Simulation summary

clean Mo(110), tricarbonyl(cycloheptatriene)molybdenum adsorbed on a full inhibitor layer of butanethiol (bound by BuSH → C4H9S* + ½ H2; 5.9 per nm²), 1.54 nm² periodic slab model
functional: r2SCAN+rVV10
remark: not checked against measurements
energy change on adsorption of the intact molecule (negative if bound): -0.49 eV

sapphire (Al₂O₃), migration of the N_O–Vac_O pair, path: the lowest for long-range travel, charge +1
functional: PBEsol
remark: a rival form or path lies close; not checked against measurements
lowest eigenvalue of the saddle-point elastic dipole tensor relative to the orientation-averaged ground state (positive for lattice expansion): 0.8 eV
middle principal value of the elastic dipole difference between the transition state and the orientational average of the ground state, positive for expansion: 10.3 eV
highest principal value of the activation elastic dipole tensor (saddle point minus orientation-averaged ground state, positive for expansion): 16.8 eV

H-saturated Si(110) (one H bonded to each top Si atom) after 3.2 H per nm² has been adsorbed, reaction H(g) → H(surface), in-plane supercell area: 1.25 nm2
functional: r2SCAN+rVV10
remark: this method missed its lab check on metals; a rebuilt layer, which a real surface needn't reach
avg. reaction energy, zero to current coverage: -2.25 eV

one Ta atom on free-standing monolayer h-BN with a 21.8° tilt boundary of pentagons and heptagons, with B-B bonds, where it lands from above, in a periodic sheet of 96 atoms
functional: r2SCAN+rVV10
remark: the cell has a second, opposite boundary
HOMO energy relative to the vacuum level on the atom's side: -3.94 eV
energy of the lowest unoccupied state referenced to the atom-side vacuum level: -2.94 eV

single gas-phase pair of neutral K and Cu atoms, lowest-lying state found, unrestricted orbitals
functional: scalar-relativistic r2SCAN
expectation value of S² at a separation of 0.5 Å: 2.01
expectation value of S² at a separation of 0.6 Å: 2.01
expectation value of S² at a separation of 0.7 Å: 0.00
expectation value of S² at a separation of 0.8 Å: 0.00
expectation value of S² at a separation of 0.9 Å: 0.00
expectation value of S² at a separation of 1 Å: 0.00

low-density a-InGaZnO₄ model with ρ = 5.24 g·cm⁻³, O atom (neighbours Ga at 1.89 Å (which has 4 O), Zn at 1.89 Å (2 O), Zn at 1.97 Å (4 O); 3.33 Å from the defect) at an O vacancy (charge +1; the missing O was bonded to 2 In and 1 Zn; nearest metals Zn at 1.9 Å, In at 2.3 Å, In at 2.5 Å, Ga at 3.1 Å and Ga at 3.8 Å)
functional: LAK on r2SCAN geometries
remark: not checked against measurements; a learned potential made the glass; this form is never the stable one in HSE06
Fermi contact coupling A_iso of ¹⁷O: -54.8 MHz
smallest-magnitude principal value of the ¹⁷O hyperfine tensor: -45.8 MHz
principal ¹⁷O HFCC (middle in magnitude): -46.3 MHz
¹⁷O HFC tensor principal value of greatest magnitude: -72.2 MHz

amorphous WO₃ surface bearing 4.1 OH groups per square nanometer, a model of the native oxide on W metal, MoO2Cl2 adsorbed on a full inhibitor layer of acetic acid (bound by AcOH + OH* → C2H3O2* + H2O; 3.4 per nm²), 1.46 nm² supercell, gas pressure 10 Pa
functional: transition-state theory on rev-vdW-DF2//r2SCAN+rVV10
remark: not checked against measurements; one patch of a glass that a learned potential made; with estimated vibrations
log10 of the equilibrium site occupancy (fraction of sites) by the intact molecule at 400 °C, neglecting reactions: -8.9

gas-phase reaction Pt(CH2CHCH2)2 → Pt + CH2CHCH2CH2CHCH2
functional: transition-state theory on r2SCAN-D4//PBE0-D3(BJ) with Lindemann falloff
remark: the same calculation in ωB97M-V missed its lab check on main-group rates; the saddle lies below the separated products; spin-orbit coupling is treated only roughly; a ground state's spin is unsure; the products need a change of spin
log₁₀ kub (s⁻¹), upper bound at T = 300 °C and p(N₂) = 100 Pa: -18.5

SiO₂(101) (α-cristobalite, 4.9 NH₂/nm²), band of the symmetric N-H stretch of NH2 bonded to Hf and Si (one mode per cell) at the reacting site after the step N-H* + HfCl4 → N-HfCl3* + HCl, slab model with a cell area of 1.6 nm²
functional: rev-vdW-DF2
remark: not checked against measurements; one of several forms of this termination; the product may have lower forms
IIR per cell (E ⊥ surface): 0.3 km/mol

cleavage of the Si–N bond by H₃PO₄ in water for the Si(CH₃)(NH₂)₂-NHSiH₃ cluster model of SiCN, associative pathway, 3 additional explicit waters, etchant concentration 1 mol/L
functional: ωB97M-V/SMD//B3LYP-D4
remark: this method missed its lab check
electronic energy of INT3 (adduct) relative to the separated reactants: -112.9 kJ mol⁻¹
electronic energy of the fourth transition state relative to the separated reactants (2 H transfers): -92.6 kJ/mol
ΔE(INT4, adduct) vs. separated reactants: -133.4 kJ mol⁻¹
ΔEel(TS5, Si–N cleavage) vs. separated reactants: -98.4 kJ mol⁻¹
electronic energy of the product complex relative to the isolated reactants: -178.0 kJ mol⁻¹

B1 MgO, oxygen-site fluorine paired with a magnesium vacancy defect (F_O–Vac_Mg), most stable configuration of each charge state
functional: DD-r2SCAN
remark: the supercell may bias an open shell's anisotropy; not checked against measurements
lower bound over defect orientations of the formation energy change per unit tensile biaxial strain in the (001) plane, charge +1, Fermi level at VBM: -76 meV/%
largest (most positive) strain derivative of the formation energy among defect orientations, (001) biaxial tension, charge state +1, Fermi level at the valence band maximum: -33 meV/%
strain derivative of the defect formation energy for uniaxial stress along [110] (tensile strain positive), charge state +1, EF at the VBM, minimum over defect orientations: -35 meV/%
maximum strain derivative of the defect formation energy over orientations, uniaxial tension along [110], charge state +1, Fermi level at the VBM: -15 meV/%

bare Cu2O(111), ordered monolayer of the alcohol C18H38O (R-OH → RO* + H*, R = octadecyl, H* on a surface anion)
functional: optB88-vdW on rev-vdW-DF2 geometries
remark: this kind of calculation missed its lab check; a non-stoichiometric surface may be more stable; at one density or more, not every molecule is bonded to the surface; at one density or more, protons moved, so the layer isn't quite the equation's product; at one density or more, includes a rearrangement of the surface
packing density with the lower energy per molecule (3.23 vs. 4.84): 3.23 molecules/nm²